First-principles data

Ca2WO5 (P21/c); hybrid DFT (HSE06); calculated minimum vertical gap between the valence and conduction bands: 4.91 eV; theoretical density: 5.72 g/cm3
RbAuBr₃ (C2/m); hybrid DFT (HSE06); calculated minimum vertical gap between the valence and conduction bands: 0.85 eV
Cs₂W₂O₇ (R3̄m); hybrid DFT (HSE06); calculated minimum vertical gap between the valence and conduction bands: 6.02 eV
Rb₂LiAlCl₆ (Fm3̄m); r²SCAN+rVV10; calculated minimum vertical gap between the valence and conduction bands: 4.81 eV